Calculated properties

## orthorhombic Sr2Sn (space group Pnma, no. 62)
r2SCAN meta-GGA results
density-of-states mass of conduction electrons: 0.33 m_e
effective conduction band density of states (300 K): 4.7e+18 cm^-3
energy difference between the first and second conduction bands: 0.52 eV
hole mass: 0.50 m_e
effective hole mass for density of states calculations: 0.91 m_e
effective density of states in the valence band at room temperature: 2.2e+19 cm^-3

## tetragonal NaPuW2O8 (space group I-4, no. 82)
r2SCAN meta-GGA results
density-of-states mass of conduction electrons: 14 m_e
effective conduction band density of states (300 K): 1.2e+21 cm^-3
E(next same-spin CB) − E(lowest CB): 0.01 eV
separation between E_c↑ and E_c↓: 0.75 eV
hole mass: 43 m_e
effective hole mass for density of states calculations: 18 m_e